DFT results

| compound | system | theory | remark | result |
|---|---|---|---|---|
| Si3N4 on the polar faces of Al0.25Ga0.75N | N atom (bonded to 3 Si at 1.71 to 1.84 Å; 5.7 Å into the amorphous Si3N4 from the interface at the metal face (0001) of Al0.25Ga0.75N) in a stack | PBEsol ΔSCF on HSE06 geometries | atoms' shifts narrowly missed their lab check; one small model of the interface; includes this model's interface dipole | core-level N 1s binding-energy shift (relative to the mean line inside the Al0.25Ga0.75N) 0.19 eV; initial-state part of the N 1s shift (relative to the mean line inside the Al0.25Ga0.75N) -0.35 eV; final-state (screening) part of the N 1s shift (relative to the mean line inside the Al0.25Ga0.75N) 0.54 eV |
| β-Si3N4(0001) surface with 6.0 NH2 and 6.0 NH groups per nm² | N atom (in Cl2H2NSi; bonded to 2 H and Si; donating an H bond to N) of the adsorbed product of the step N-SiCl3* + NH3 → N-SiCl2(NH2)* + HCl (earlier: SiCl4 binds at N-H and loses Cl as HCl), coverage 0.67 per nm² | r²SCAN ΔSCF on r²SCAN+rVV10 geometries | not checked against measurements; the product may have lower forms | core-level N 1s binding-energy shift (relative to N bonded to 3 H in gaseous NH3) -2.89 eV; initial-state part of the N 1s shift (relative to N bonded to 3 H in gaseous NH3) -0.63 eV; final-state (screening) part of the N 1s shift (relative to N bonded to 3 H in gaseous NH3) -2.26 eV |
| bare Rh(111) | N atom (bonded to 2 C and Zr) of intact adsorbed Zr(NMe2)4, coverage 1.01 per nm² | PBEsol ΔSCF on r²SCAN+rVV10 geometries | not checked against measurements; the hole is probably overscreened in this small cell; a charge-transfer final state, so the main line may lie higher | core-level N 1s binding-energy shift (relative to N bonded to 2 C and Zr in gaseous Zr(NMe2)4, after adding the adsorbate-free surface's work function) 0.21 eV |
| SiO2 (amorphous, 4.1 surface OH per nm²) | N atom (in C4H12N2Zr; bonded to 2 C and Zr; one of 2 alike) of the adsorbed product of the step O-H* + O-Zr(NMe2)3* → (O)2Zr(NMe2)2* + HNMe2 (earlier: Zr(NMe2)4 binds at O-H and loses NMe2 as HNMe2), coverage 0.69 per nm² | r²SCAN ΔSCF on r²SCAN+rVV10 geometries | not checked against measurements; one small patch, and a learned potential made the glass; the surface is metastable, as it has a lower form; the product may have lower forms | core-level N 1s binding-energy shift (relative to N bonded to 2 C and Zr in gaseous Zr(NMe2)4) 0.59 eV; initial-state part of the N 1s shift (relative to N bonded to 2 C and Zr in gaseous Zr(NMe2)4) 1.09 eV; final-state (screening) part of the N 1s shift (relative to N bonded to 2 C and Zr in gaseous Zr(NMe2)4) -0.50 eV |